First-principles data

Pt3Se4 (I41/amd, #141), Ni at the Pt position (NiPt) (6-fold site), 1 of 12 replaced by DFT-LDA → near-Fermi-level density of states (DOS, window half-width ≈ 0.4 eV) 0.394 states/eV per atom
InCoRhHf (I-4m2, #119), Pd at the Rh position (PdRh), 1 of 8 replaced by r2SCAN meta-GGA → ΔE_sub 0.33 eV
NbAuAl (P-6m2), (11-20) surface, 8.7 Å film by DFT (PBEsol) (remark: doubtful: the smearing may have much effect on the result) → workfunction 4.68 eV
RhNaRb2Br6 (P-3m1, #164) by DFT (PBEsol) → ΘD (elastic) 121.4 K
Ga2AlInP3Sb (Pm, #6) by M05 → theoretical electronic band gap 1.08 eV
(010)-oriented Ru6V5Si surface (Cmmm, #65), t_film = 6.3 Å by r2SCAN meta-GGA → γ_surf 2.71 J m⁻²
Zr9Hf3O4 (R32, #155), S at the O position (SO) (next to 3 Hf and 3 Zr), 1 of 8 replaced by r2SCAN meta-GGA → cell length a 5.663 Å, unit-cell edge length c 31.51 Å, mean dopant-site bond length (CN = 6) 2.448 Å, per-atom volume change ΔV/V0 2.619 %
(0001)-oriented V2Mg3O8 surface (R-3m, #166), t_film = 4.6 Å by HSEsol → IP 4.49 eV
paramontroseite VO2 (Pnma, #62), Na at the vanadium position (Na(V)), 1 of 8 replaced by r2SCAN meta-GGA → near-Fermi-level density of states (DOS, window half-width ≈ 0.4 eV) 0.169 states/eV per atom, spin polarisation near the Fermi level 96.46 %, M_tot per cell 4 Bohr magnetons, maximum spin magnetic moment on a single atom 1.279 Bohr magnetons
BiAu3Pd12 (P4/mmm, #123) by r²SCAN+SOC → near-Fermi-level density of states (DOS, window half-width ≈ 0.4 eV) 1.049 states/eV per atom
(010)-oriented Cd2Pb2S3Te surface (Cm, #8), t_film = 4.1 Å by HSE06 hybrid DFT (remark: doubtful: the cells may differ in a second way, such as a distortion that only some of them made, so their differences needn't come from the stated change) → theoretical electronic band gap 3.19 eV
PdF5 (C2/c, #15), neutral interstitial H (H(i)), 36 atoms per supercell by TM → near-Fermi-level density of states (DOS, window half-width ≈ 0.4 eV) 0.773 states/eV per atom